Simulation summary

compound; symmetry; case; functional; remark; energy of substitution [eV]
δ-AuSn; P63/mmc; Y substituting for Au, 1 in 16; DFT (PBEsol); doubtful; -0.04
CaInAlF6; P312; Na substituting for Ca, 1 in 6; SevenNet-l3i5 (machine-learned potential); -; 2.57
Rh2O3(II)-type Fe2O3; -; substitutional Si on the O site (site 1 of 2), 1 of 24 replaced; r2SCAN+rVV10; doubtful: it includes the strain energy of another functional's geometry; -0.17
B1 In1 P2; P3m1, #156; substitutional Cd on the In site (site 1 of 2), 1 of 8 replaced; HSE06 hybrid DFT; -; 0.13
γ-MoC; -; substitutional P on the C site, 1 of 18 replaced; r2SCAN meta-GGA; -; 0.51
ordered Mg0.375Zn0.625O; R3m, #160; substitutional Sb on the Mg site (site 3 of 3), 1 of 9 replaced; r2SCAN meta-GGA; -; 6.46
Mo1 Re1 S3 Se1; Pmm2, #25; substitutional Bi on the Re site (next to 4 S and 2 Se), 1 of 4 replaced; vdW-DF3-opt1; doubtful: it includes the strain energy of another functional's geometry; 3.01
Br2 Cl1 In1; P1, #1; substitutional I on the Cl site (site 2 of 2), 1 of 8 replaced; r2SCAN+D3(BJ); -; 0.78
Ag1 Al7 La2; P-4m2, #115; substitutional Ge on the Al site (site 2 of 5), 1 of 28 replaced; r2SCAN meta-GGA; -; 0.34
Pd5ZnP; P4/mmm; Cl substituting for P, 1 in 4; PET-OMat-S (machine-learned potential); -; 3.09
Ag3 Ba1 Sn1; I4mm, #107; substitutional Cu on the Ag site (5-fold site), 1 of 15 replaced; PET-OMat-S (machine-learned potential); -; 0.27
Se12 Ta7; C2/m, #12; substitutional Br on the Se site (site 2 of 4), 1 of 24 replaced; r2SCAN+SOC; doubtful: it includes the strain energy of another functional's geometry; 0.80
PtTa2S6; C2/m; P substituting for S (site 1 of 3), 1 in 18; HSE06+D3(BJ); doubtful: it includes the strain energy of another functional's geometry; 2.02
Li7 O6 Ta1; R3, #146; substitutional Se on the O site (6-fold site), 1 of 24 replaced; MACE-MPA-0 (machine-learned potential); -; 4.67
Co1 Si1 Ti1; P31m, #157; substitutional Lu on the Ti site, 1 of 9 replaced; r2SCAN meta-GGA; -; 0.81
Au2 Cu2 Sn1; P4/mbm, #127; substitutional Pb on the Sn site, 1 of 6 replaced; HSE06 hybrid DFT; -; 0.25